Simulation summary

## InAl<sub>2</sub>P<sub>2</sub>Bi (I-4m2, No. 119), on the lattice of InAl2P2Sb
HSE06 results
calculated smallest direct gap: 1.205 eV

## MgHfO3 (R-3)
r2SCANh results
calculated smallest direct gap: 6.544 eV

## AlKPH (P6<sub>3</sub>mc, No. 186)
PBEsol results
calculated smallest direct gap: 2.767 eV

## ZnMg<sub>2</sub>O<sub>3</sub> (P4/nmm, No. 129), +3% uniaxial strain along [100], other dimensions held
r2SCAN results
calculated smallest direct gap: 3.648 eV